DFT results

the reaction SiN(CH3)2* → N(CH3)2* + Si* on Si-terminated C49-TiSi2(021) (axes a < c < b) | optB88-vdW//rev-vdW-DF2 (remark: the same calculation in rev-vdW-DF2 missed its lab check) | activation barrier from the adsorbed reactant: 0.60 eV
F on O's site in amorphous In-Zn oxide (In:Zn = 1:1), mean over sites | HSE06 (remark: a learned potential made the glass; not checked against measurements; some sites trap no further electrons; some of its traps are shallow in r2SCAN, and may ionise in a larger cell) | transition level below conduction band (+1/-1): -1.13 eV
the gas-phase reaction SnCl2 + NH3 → SnCl(NH2) + HCl | ωB97M-V//PBE0-D3(BJ) (remark: not checked against measurements) | reaction enthalpy at 298 K: 77.9 kJ/mol | Gibbs energy of reaction at 298 K and 1 bar: 78 kJ/mol | Gibbs energy of reaction at 500 K and 1 bar: 78 kJ/mol | Gibbs energy of reaction at 700 K and 1 bar: 76 kJ/mol
aqueous Si(OH)F2-OSiH3 + F⁻ reaction (Si–O cleavage, SiO2 cluster model), extra explicit waters: 6, etchant: 1 M, mechanism: associative | LC-ωPBE-D3(BJ)/SMD//B3LYP-D4 (remark: this method missed its lab check) | Gibbs energy of the fifth transition state relative to the separated reactants (Si-O breaks, 25 °C): 26.6 kJ/mol | Gibbs energy of the product complex relative to the separated reactants (25 °C): -8.1 kJ/mol
hafnon (HfSiO4), Mo interstitial | HSE06 (remark: a lower state may be missing; this method missed its lab check) | highest stable charge: 6 e | lowest stable charge: -4 e
PtSi(011) surface reaction cyclo[CH2CHCHCHCH2CHCHCH]* → cyclo[CH2CHCHCHCHCHCHCH]* + H* (silicon termination, unit cell with b < a < c) | harmonic transition-state theory on r²SCAN+rVV10//rev-vdW-DF2 (remark: the same calculation in rev-vdW-DF2 missed its lab check on barriers) | log10 of the forward rate constant in s⁻¹ (200 °C): 5.2 | log10 of the forward rate constant in s⁻¹ (300 °C): 6.5 | log10 of the forward rate constant in s⁻¹ (400 °C): 7.4 | log10 of the backward rate constant in s⁻¹ (300 °C, per site at unit coverages): 6.4
amorphous SiO2 surface with an OH density of 4.1 nm⁻², reaction O-H* + HfCl4 → O-HfCl3* + HCl at a full inhibitor layer of 1,3-dimethylimidazol-2-ylidene (bound by IMe + H* → C5H9N2*; 0.7 per nm²), cell footprint 1.45 nm², gas pressure set to 10 Pa | transition-state theory on rev-vdW-DF2//r²SCAN+rVV10 (remark: not checked against measurements; one patch of a glass that a learned potential made; the slab has a lower form; with estimated vibrations) | Arrhenius activation energy of the reaction from the adsorbed state (250 °C): 0.76 eV | log10 of the rate constant of the reaction from the adsorbed state in s⁻¹ (250 °C): 5.8 | log10 of the reverse rate constant in s⁻¹ (250 °C): 9.2 | Arrhenius activation energy of desorption of the gaseous product (250 °C): 0.29 eV | log10 of the rate constant of desorption of the gaseous product in s⁻¹ (250 °C): 12.8 | log10 of the reaction probability per collision (250 °C): 0.0
B solute at the Σ9(114)[1-10] STGB in bcc Mo, one segregated atom for every 0.84 nm² of boundary | r2SCAN (remark: only its sign was checked against measurements) | Rice-Wang change in the work of separation per solute atom (negative if embrittling) (solute left where the cleavage finds it): 0.48 eV | change in the work of separation per area (solute left where the cleavage finds it): 0.09 J/m²